rutile TiO2–HfO2 with (001) superlattice ordering, 7 and 1 cation planes in turn, stress-free, space group Pmna by DD-PBE0 on r2SCAN+rVV10 geometries (remark: not checked against measurements) -> calculated energy band gap 3.24 eV
polar orthorhombic (Pca21) ZrO2 with Ti on 25% of the cation sites, stress-free, one quasi-random Zr24Ti8O64 cell by HSE06 on r2SCAN+rVV10 geometries (remark: not checked against measurements) -> calculated energy band gap (counting any defect levels) 4.55 eV
polar orthorhombic HfO2 (space group 29) with cation-site Ni at 6.25% and compensating O vacancies on 3.12% of the O sublattice, fully relaxed, one Hf30Ni2O62 SQS, uniform shift-across (SA) switching path through Pbcm, O passing through the cation planes by HSE06 on r2SCAN+rVV10 geometries -> calculated energy band gap (at the transition state) 4.21 eV
anatase TiO2 with 4 La for Ti and 2 O vacancies in 8 formula units, lowest arrangement found, stress-free, space group P21/c by HSE06 on r2SCAN+rVV10 geometries (remark: not checked against measurements; the anatase cell is probably only metastable; the anatase cell is partly reconstructed) -> calculated energy band gap 5.81 eV
(Sc + Ta)-doped rutile TiO2 (8-f.u. cell, Ti sites substituted with 4 Sc and 4 Ta), lowest-energy config. found, stress = 0, SG P-421m by DD-PBE0 on r2SCAN+rVV10 geometries (remark: not checked against measurements) -> calculated energy band gap 4.94 eV
0°-aligned SnS2-on-GaS heterobilayer in the AbbA CaB registry, stacking listed bottom to top, anions in uppercase, layers strained to a common in-plane lattice constant by LDA (remark: not checked against measurements) -> calculated energy band gap 0.84 eV
tetragonal (P42/nmc) ZrO2 with Sr on 6.25% of the cation sites and compensating vacancies on 3.12% of the O sites, clamped to the polar phase's (111) plane at 0% biaxial strain, in its own lowest orientation, one quasi-random Zr30Sr2O62 cell by LDA (remark: not checked against measurements) -> calculated energy band gap (counting any defect levels) 4.00 eV
Gd-doped, O-deficient tetragonal ZrO2 (P42/nmc) with Gd on 6.25% of cation sites and compensating vacancies on 1.56% of O sites, in-plane lattice fixed to the polar phase's (111) plane at +3% biaxial strain, most stable orientation of this phase, one Zr30Gd2O63 special quasirandom structure by HSE06 on r2SCAN+rVV10 geometries (remark: not checked against measurements; the tetragonal cell is distorted, and is tetragonal only on average; 4f levels left out) -> calculated energy band gap (counting any defect levels) 5.53 eV
m-Hf0.5Zr0.5O2 (space group P21/c) with substitutional Al at 12.5% and Si at 6.25% of cation sites plus charge-compensating vacancies at 3.12% of O sites, σ = 0, single SQS configuration, Hf13Zr13Al4Si2O62 by HSE06 on r2SCAN+rVV10 geometries (remark: not checked against measurements) -> calculated energy band gap (counting any defect levels) 5.47 eV
Ga-doped wurtzite Al0.83Sc0.17N with Ga on 16.7% of cation sites, σ = 0, single SQS configuration, Al32Sc8Ga8N48 by r2SCAN+rVV10 (remark: the same calculation in HSE06 missed its lab check) -> calculated energy band gap (counting any defect levels) 4.14 eV
rock-salt AlN doped with 4.17 at.% Lu (cation basis), σ = 0, single SQS configuration, Al46Lu2N48 by GGA-PBEsol (remark: the same calculation in HSE06 missed its lab check) -> calculated energy band gap (counting any defect levels) 3.96 eV
antipolar orthorhombic (Pbca) ZrO2 where Sc occupies 6.25% of the cation sites and the O sublattice has 1.56% compensating and 1.56% uncompensated vacancies, σ = 0, single SQS configuration, Zr30Sc2O62 by HSE06 on r2SCAN+rVV10 geometries (remark: not checked against measurements) -> calculated energy band gap (counting any defect levels) 2.15 eV
tetragonal (P42/nmc) ZrO2 with Ba on 3.12% of the cation sites and compensating vacancies on 1.56% of the O sites, clamped to the polar phase's (111) plane at -2% biaxial strain, in its own lowest orientation, one quasi-random Zr31BaO63 cell by LDA (remark: not checked against measurements; the tetragonal cell is distorted, and is tetragonal only on average) -> calculated energy band gap (counting any defect levels) 3.88 eV
polar orthorhombic (Pca21) HfO2, (101) film at -3% biaxial strain by HSE06 on r2SCAN+rVV10 geometries (remark: not checked against measurements) -> calculated energy band gap 6.13 eV
perovskite CaZrO3, (111) film at 0% biaxial strain, space group P21/c by r2SCAN+rVV10 (remark: not checked against measurements) -> calculated energy band gap 4.49 eV
In-doped wurtzite AlN with In on 50% of cation sites, σ = 0, single SQS configuration, Al24In24N48 by HSE06 on r2SCAN+rVV10 geometries (remark: this method missed its lab check) -> calculated energy band gap (counting any defect levels) 2.46 eV
La-doped wurtzite Al0.75Sc0.25N with La on 8.33% of cation sites, (0001) film, +1% biaxial strain, one Al32Sc12La4N48 SQS, lowest-barrier unconstrained switching path found, 48 f.u. by HSE06 on r2SCAN+rVV10 geometries -> calculated energy band gap (at the transition state) 3.54 eV
monoclinic (P21/c) HfO2 with Co on 3.12% of the cation sites and compensating vacancies on 1.56% of the O sites, stress-free, one quasi-random Hf31CoO63 cell by LDA (remark: not checked against measurements) -> calculated energy band gap (counting any defect levels) 0.55 eV
orthorhombic Pca2_1 Hf0.5Zr0.5O2 with Al and Ce on 12.5% and 6.25% of the cation sites and compensating V_O on 3.12% of the O sites, σ = 0, Hf13Zr13Al4Ce2O62 SQS (one configuration), lowest path found for P reversal of 32 f.u., no constraint on the path by HSE06 on r2SCAN+rVV10 geometries -> calculated energy band gap (at the transition state) 3.25 eV
monoclinic (P21/c) HfO2 with Zr on 25% of the cation sites, with the dopants filling adjacent cation planes in turn, normal to the polar phase's b axis, stress-free, Hf24Zr8O64 cell by HSE -> calculated energy band gap (counting any defect levels) 5.57 eV
Y-doped m-ZrO2 (space group P21/c), 6.25 cat.% Y, with 1.56% compensating and 1.56% uncompensated vacancies on the O sites, σ = 0, single SQS configuration, Zr30Y2O62 by r2SCAN+rVV10 (remark: not checked against measurements) -> calculated energy band gap (counting any defect levels) 1.73 eV
monoclinic ZrO2, space group P21/c, with Ti substituted on 3.12% of the cation sublattice, σ = 0, single SQS configuration, Zr31TiO64 by r2SCAN+rVV10 (remark: not checked against measurements) -> calculated energy band gap (counting any defect levels) 3.43 eV
polar orthorhombic Hf0.5Zr0.5O2 (space group 29) with cation-site Ga at 6.25% and compensating O vacancies on 1.56% of the O sublattice, (001) film with ε_xx = ε_yy = -1% in the film plane, one Hf15Zr15Ga2O63 SQS supercell, homogeneous reversal via space group Pbcm, O atoms traversing the cation planes by HSE06 on r2SCAN+rVV10 geometries -> calculated energy band gap (at the transition state) 4.94 eV
tetragonal (P42/nmc) ZrO2 with Gd on 12.5% of the cation sites and compensating vacancies on 3.12% of the O sites, clamped to the polar phase's (001) plane at -2% biaxial strain, in its own lowest orientation, one quasi-random Zr28Gd4O62 cell by GGA-PBEsol (remark: not checked against measurements; 4f levels left out) -> calculated energy band gap (counting any defect levels) 3.85 eV